An As–C defect pair (As(C)–C(i)) in C (Fd-3m, No. 227) (charge 0, spin 1/2, about Cs symmetry, nucleus: C with 4 C at 1.45 to 1.59 Å, 2.27 Å from the atom with the most spin, mean of 2 alike) was studied in DD-PBE0 on HSE06 geometries (remark: its atoms moved far from the named sites), where its isotropic ¹³C hyperfine coupling a equals 29.9 MHz, its axial ¹³C hyperfine coupling b (A∥ = a + 2b) equals 3.46 MHz and its net spin on the atom (in its Voronoi cell) equals 0.028 electrons.